First-principles data

compound	symmetry	functional	mean density of states in a window of roughly ±0.4 eV centred on E_F [states/eV per atom]
La5CoSn	P4/mmm	WC	1.209